DFT results

Crystal, Symmetry, Functional, Result
K2HgI4, P-4m2, HSE06, total magnetic moment per atom 0.0 Bohr magnetons per atom
BaEuS6, P-4, r2SCAN, volumetric mass density 4.28 g/cm³; energy above the convex hull of competing phases 62 meV/atom; atomization energy per atom 3.96 eV per atom
SiSeS, I212121, DD-r²SCANH with spin-orbit coupling, energy by which the lowest direct gap exceeds the band gap with the DD-r2SCANH functional 0.05 eV
Li2CuIn, F-43m, r2SCAN, total magnetic moment per atom 0.0 Bohr magnetons per atom
KLiMgS2, I-4m2, r²SCAN+rVV10, Brillouin figure (n⁷p²/ρv)_max 179 10⁻⁹ m² s/kg; pressure derivative of the average refractive index (dn/dP) 12.96 10⁻³ per GPa; highest photoelastic stress coefficient 7.35 per TPa; maximum M_2 (longitudinal acoustic mode) 7.90 10⁻¹⁵ s³/kg
Cs3RbO2, R-3m, r²SCAN+rVV10, volume 31 Å³ per atom
YRhGeH, P4/nmm, PBEsol, clean-limit coherence length 546 nm; electron–phonon coupling constant times mean square phonon energy 807 meV²; defect-free London length λ_L 62 nm; ω_log 21.5 meV
BiI2Br, C2/m, r²SCAN+rVV10, total magnetic moment per atom 0.0 Bohr magnetons per atom